{"formula": "SiO₂ (amorphous)", "case": "one Ne atom, one amorphous cell, at its Si9O9 ring bottleneck, nearest atom 2.22 Å from the center in the gas-free matrix, minimum penetrant–matrix distance Ne–O 2.41 Å", "xc": "rev-vdW-DF2 on r²SCAN+rVV10 geometries", "remark": "not checked against measurements; a learned potential made the glass", "activation energy for permeation, from the gas phase to the top of the easiest path through the glass [eV]": 0.46, "diffusion barrier (highest point on the lowest-barrier path through the glass, relative to the lowest-energy site) [eV]": 0.53}
{"formula": "organosilicate glass (SiCOH) with CH2 as a quarter of its bridges (modelled as Si32C16O48H32)", "case": "one triplet O2 molecule, at one cell's bottleneck, in a ring of 8 Si, 2 C and 6 O atoms, centred 2.11 Å from the nearest atom of the undisturbed glass, closest contact O to H 2.23 Å", "xc": "PBE0-D3(BJ) on r²SCAN+rVV10 geometries", "remark": "not checked against measurements; the glass is a bond-switching model; the search can miss sites where the gas takes an electron or reacts", "activation energy for permeation, from the gas phase to the top of the easiest path through the glass [eV]": 0.74, "diffusion barrier (highest point on the lowest-barrier path through the glass, relative to the lowest-energy site) [eV]": 0.97}
{"formula": "sp²-bonded a-BN", "case": "one He atom", "xc": "r²SCAN+rVV10", "remark": "not checked against measurements; the glass is a bond-switching model", "median Ea for permeation (highest transition state on the easiest route through the glass vs. the free gas, n = 5 cells) [eV]": 1.04, "gas permeation activation barrier with zero-point vibrational energy (free gas to the highest point on the easiest path through the amorphous matrix, median for 5 cells) [eV]": 1.11, "diffusion energy barrier ΔE_diff (top of the easiest pathway through the glass, with the lowest-energy site as zero), median value for 5 cells [eV]": 1.10, "ZPVE-corrected diffusion energy barrier (top of the easiest percolation path through the glass, lowest-energy site taken as zero, median over 5 cells) [eV]": 1.15}
{"formula": "amorphous SiC:H with a hydrogen content of 42 at.% (simulation cell Si₄₀C₄₄H₆₀)", "case": "one CH4 molecule", "xc": "r²SCAN+rVV10", "remark": "not checked against measurements; the glass is a bond-switching model; in some cells a lower path may be missing", "median Ea for permeation (highest transition state on the easiest route through the glass vs. the free gas, n = 5 cells) [eV]": 2.52, "gas permeation activation barrier with zero-point vibrational energy (free gas to the highest point on the easiest path through the amorphous matrix, median for 5 cells) [eV]": 2.66, "diffusion energy barrier ΔE_diff (top of the easiest pathway through the glass, with the lowest-energy site as zero), median value for 5 cells [eV]": 2.35, "ZPVE-corrected diffusion energy barrier (top of the easiest percolation path through the glass, lowest-energy site taken as zero, median over 5 cells) [eV]": 2.39}
{"formula": "porous organosilicate glass (SiCOH) with a CH3:Si ratio of 2:3 (Si₂₇C₁₈O₄₅H₅₄ model)", "case": "one H2O molecule", "xc": "r²SCAN+rVV10", "remark": "this method missed its lab check on average over such films; the glass is a bond-switching model; in some cells one of the path's saddles is unconfirmed, so the barrier may be too low, or a lower path may be missing", "median Ea for permeation (highest transition state on the easiest route through the glass vs. the free gas, n = 5 cells) [eV]": -0.26, "gas permeation activation barrier with zero-point vibrational energy (free gas to the highest point on the easiest path through the amorphous matrix, median for 5 cells) [eV]": -0.21, "diffusion energy barrier ΔE_diff (top of the easiest pathway through the glass, with the lowest-energy site as zero), median value for 5 cells [eV]": 0.22, "ZPVE-corrected diffusion energy barrier (top of the easiest percolation path through the glass, lowest-energy site taken as zero, median over 5 cells) [eV]": 0.20}
{"formula": "Si₃N₄ (amorphous)", "case": "one Ne atom, one amorphous cell, at its Si5N5 ring bottleneck, nearest atom 2.01 Å from the center in the gas-free matrix, minimum penetrant–matrix distance Ne–N 2.23 Å", "xc": "PBE0-D3(BJ) on r²SCAN+rVV10 geometries", "remark": "not checked against measurements; a learned potential made the glass", "activation energy for permeation, from the gas phase to the top of the easiest path through the glass [eV]": 2.93, "diffusion barrier (highest point on the lowest-barrier path through the glass, relative to the lowest-energy site) [eV]": 2.74}
{"formula": "HfO₂ (amorphous)", "case": "one He atom, bottleneck in one glass cell, ring composition 5 Hf + 5 O, center-to-nearest-atom distance 0.93 Å in the unperturbed host, shortest contact r(He···Hf) = 1.95 Å", "xc": "r²SCAN+rVV10", "remark": "not checked against measurements; a learned potential made the glass; bonds of the glass change", "activation energy for permeation, from the gas phase to the top of the easiest path through the glass [eV]": 1.27, "diffusion barrier (highest point on the lowest-barrier path through the glass, relative to the lowest-energy site) [eV]": 1.05, "ΔE_ZPE for the barrier to permeation [eV]": 0.07}
{"formula": "Si₂N₂O (amorphous)", "case": "one He atom, at the migration bottleneck of one glass model, inside a ring with 6 Si, 5 N and 1 O members, centred 1.97 Å from the nearest atom before gas insertion, tightest contact 2.09 Å from guest He to host O", "xc": "r²SCAN+rVV10", "remark": "not checked against measurements; a learned potential made the glass", "activation energy for permeation, from the gas phase to the top of the easiest path through the glass [eV]": 0.73, "diffusion barrier (highest point on the lowest-barrier path through the glass, relative to the lowest-energy site) [eV]": 0.79, "ΔE_ZPE for the barrier to permeation [eV]": 0.06}
{"formula": "carbon-doped oxide (SiCOH) with one CH3 for every three Si (amorphous Si₃₀C₁₀O₅₅H₃₀ model)", "case": "one He atom", "xc": "r²SCAN on r²SCAN+rVV10 geometries", "remark": "not checked against measurements; the glass is a bond-switching model; in some cells the top is approximate, as no saddle converged, or what the saddle joins is unconfirmed", "median Ea for permeation (highest transition state on the easiest route through the glass vs. the free gas, n = 5 cells) [eV]": 0.15, "diffusion energy barrier ΔE_diff (top of the easiest pathway through the glass, with the lowest-energy site as zero), median value for 5 cells [eV]": 0.15}
{"formula": "ZrO₂ (amorphous)", "case": "one H2 molecule, at the bottleneck of one simulation cell, centered 1.32 Å from the nearest atom of the unperturbed glass, shortest guest–host contact H···O 1.65 Å", "xc": "r²SCAN+rVV10", "remark": "not checked against measurements; a learned potential made the glass; bonds of the glass change; for the intact gas, which may also react with the glass; the gas reacts beyond the saddle; a lower path may be missing", "activation energy for permeation, from the gas phase to the top of the easiest path through the glass [eV]": 2.26, "diffusion barrier (highest point on the lowest-barrier path through the glass, relative to the lowest-energy site) [eV]": 2.18, "ΔE_ZPE for the barrier to permeation [eV]": 0.19}
{"formula": "Al₂SiO₅ (amorphous)", "case": "one Ar atom, at the migration bottleneck of one glass model, inside a ring with 5 Al, 2 Si and 7 O members, centred 1.48 Å from the nearest atom before gas insertion, tightest contact 2.46 Å from guest Ar to host O", "xc": "rev-vdW-DF2 on r²SCAN+rVV10 geometries", "remark": "not checked against measurements; a learned potential made the glass; bonds of the glass change", "activation energy for permeation, from the gas phase to the top of the easiest path through the glass [eV]": 2.68}
{"formula": "P-doped silica glass (PSG, atomic P/Si = 1/8, Si₃₂P₄O₇₄ supercell)", "case": "one Cl2 molecule", "xc": "rev-vdW-DF2 on r²SCAN+rVV10 geometries", "remark": "not checked against measurements; the glass is a bond-switching model; in some cells what the saddle joins is unconfirmed, or the top is approximate, as no saddle converged, or the gas only turns or shifts at the saddle", "median Ea for permeation (highest transition state on the easiest route through the glass vs. the free gas, n = 5 cells) [eV]": 1.40, "diffusion energy barrier ΔE_diff (top of the easiest pathway through the glass, with the lowest-energy site as zero), median value for 5 cells [eV]": 1.69}
{"formula": "fluorosilicate glass (SiOF) with 7% F (modelled as Si36F8O68)", "case": "one Kr atom, at one cell's bottleneck, centred 2.34 Å from the nearest atom of the undisturbed glass, closest contact Kr to F 2.87 Å", "xc": "r²SCAN on r²SCAN+rVV10 geometries", "remark": "not checked against measurements; the glass is a bond-switching model", "activation energy for permeation, from the gas phase to the top of the easiest path through the glass [eV]": 0.74, "diffusion barrier (highest point on the lowest-barrier path through the glass, relative to the lowest-energy site) [eV]": 0.83}
{"formula": "AlN (amorphous)", "case": "one Ne atom, bottleneck in one glass cell, ring composition 4 Al + 4 N, center-to-nearest-atom distance 1.66 Å in the unperturbed host, shortest contact r(Ne···Al) = 2.02 Å", "xc": "r²SCAN+rVV10", "remark": "not checked against measurements; a learned potential made the glass; bonds of the glass change", "activation energy for permeation, from the gas phase to the top of the easiest path through the glass [eV]": 4.11, "diffusion barrier (highest point on the lowest-barrier path through the glass, relative to the lowest-energy site) [eV]": 3.49, "ΔE_ZPE for the barrier to permeation [eV]": 0.05}
{"formula": "low-k organosilicate glass (SiCOH) with a 1:1 CH3:Si ratio (Si₂₂C₂₂O₃₃H₆₆ supercell)", "case": "one H2O molecule, at one supercell's bottleneck, with a closest H–H contact of 1.97 Å and its centre 1.9 Å from the nearest atom of the empty host", "xc": "r²SCAN+rVV10", "remark": "not checked against measurements; the glass is a bond-switching model; a lower path may be missing", "activation energy for permeation, from the gas phase to the top of the easiest path through the glass [eV]": -0.24, "diffusion barrier (highest point on the lowest-barrier path through the glass, relative to the lowest-energy site) [eV]": 0.34, "ΔE_ZPE for the barrier to permeation [eV]": 0.06}
{"formula": "non-crystalline silicon oxycarbide containing 9 atom % C but no H (simulation cell Si₄₂C₁₀O₆₄)", "case": "one Xe atom, one amorphous cell, at its Si9O9 ring bottleneck, nearest atom 2.46 Å from the center in the gas-free matrix, minimum penetrant–matrix distance Xe–O 2.73 Å", "xc": "rev-vdW-DF2 on r²SCAN+rVV10 geometries", "remark": "not checked against measurements; the glass is a bond-switching model", "activation energy for permeation, from the gas phase to the top of the easiest path through the glass [eV]": 1.68, "diffusion barrier (highest point on the lowest-barrier path through the glass, relative to the lowest-energy site) [eV]": 2.04}